Calculated properties

Compound; Space group; System; Method; Remark; Result; experimental value
La5YSnSiC2; Immm, no. 71; -; DFT-r2SCAN; -; "density of states within about 0.4 eV of the Fermi level 0.493 states/eV per atom; highest zone-centre vibration of the computed cell 429.0 cm⁻¹"; -
AgGaC4P2N2; Cmm2; -; DFT-r2SCAN; -; hole mass (harmonic mean over directions) 2.019 m_e; -
BeAl2Te3Se; P1, no. 1; ε_[100] = +1.5%, uniaxial; DFT-PBEsol; without LO-TO splitting; top optical phonon 468 cm⁻¹; -
Y6C3SeS2; C2/m, no. 12; -; DFT-r2SCAN; -; "highest zone-centre vibration of the computed cell 472.6 cm⁻¹; energy of mixing from Y2CS and Y2CSe in the R-3m structure 4.882 meV/atom"; -
FeSeS; Pmn21; -; DFT-PBEsol; -; "elastic Debye temperature 579.0 K; hole mass (harmonic mean over directions) 0.736 m_e"; -
Ta3Pd2; I4/mmm, no. 139; -; r2SCAN-L; -; volume 17 Å³ per atom; -
Al2SbBi; I-42d, no. 122; -; DFT-HSE06; -; theoretical band gap 1.2 eV; -
Ni3CuN; Pm-3m, no. 221; -; DFT-HSE06; -; theoretical band gap 0.0 eV; band gap 0 eV (perovskite, a metal, no gap)